Computed values

Q: What does rVV10 give for Ne (neon) in #229 (+1% biaxial strain in the (001) plane)?
A: The average electron effective mass is 0.75 mₑ.
Experiment gives unstrained Ne (solid, Fm-3m) an electron mass of 0.5 m_e (from Wannier series of Xe impurity, impurity exciton spectra).

Task: estimate the DFT (PBEsol) result for MgLa2ZrO6 in #148 (+1% biaxial strain in the (0001) plane) (remark: doubtful).
Answer: average electron effective mass 2.00 mₑ

Q: What does DFT (PBEsol) give for In3Al2P4As in #160?
A: The average electron effective mass is 0.09 mₑ.

Task: estimate the r2SCAN meta-GGA result for BN (boron nitride) in #160.
Answer: average electron effective mass 0.49 mₑ

Task: estimate the mBJ result for NaBaHfNbO6 in #216 (remark: doubtful).
Answer: average electron effective mass 0.69 mₑ

Q: What does DFT (PBEsol) give for K2GaBSe4 in #40?
A: The average electron effective mass is 0.30 mₑ.

Task: estimate the r2SCAN meta-GGA result for CaBiSe2Br in #12 (+0.75% biaxial strain in the (001) plane).
Answer: average electron effective mass 0.32 mₑ

Q: What does r2SCAN meta-GGA give for Mg2Cd5Se7 in #160?
A: The average electron effective mass is 0.13 mₑ.